Simulation summary

r²SCAN predicts that the (100) surface of La5Ru2 [C2/c] (ending in La over Ru) has an outer atoms move out from slab middle (La) of -0.16 Å.

r²SCAN gives monoclinic Nb6C5(10-1) (top layer Nb, then Nb4C5) an outer atoms move out from slab middle (Nb) of -0.28 Å.

r²SCAN predicts that 1:2 ordered perovskite barium magnesium niobate(01-12) (top layer a half-occupied layer of O, then BaNbO) has an outer atoms move out from slab middle (O) of 0.38 Å.

r²SCAN+U gives GdMoO4(100) [I41/amd] (top layer O, then GdMoO2) an outer atoms move out from slab middle (O) of -0.11 Å.

r²SCAN+U predicts that FeIn3Ti2O10(101) [P21] (top layer O, then 2 O) has an outer atoms move out from slab middle (O) of 0.03 Å.

r²SCAN gives the (110) surface of LaMg2NbN4 [Pmn21] (ending in La over N) an outer atoms move out from slab middle (La) of 0.13 Å.

r²SCAN predicts that V3Cr2Ga(101) [P4/mmm] (top layer VCr, then VGa) has an outer atoms move out from slab middle (V) of 0.02 Å and an outer atoms move out from slab middle (Cr) of -0.08 Å.

r²SCAN gives Ba3Al2Sn2(001) [Immm] (top layer Ba, then Sn) an outer atoms move out from slab middle (Ba) of -0.02 Å.

r²SCAN predicts that a (110) slab of gallium(III) sulfide (Ga2S3) [Imm2] (top layer S, then Ga) has an outer atoms move out from slab middle (S) of 0.02 Å.

r²SCAN gives Rb2KScF6(001) [I4/m] (top layer a half-occupied layer of Rb, then F) an outer atoms move out from slab middle (Rb) of -0.49 Å.

r²SCAN gives LiBeP(001) [P4/nmm] (top layer Li, then P) an outer atoms move out from slab middle (Li) of -0.12 Å.

r²SCAN predicts that Cr4Al11(001) [P-1] (top layer Cr, then Al) has an outer atoms move out from slab middle (Cr) of -0.10 Å.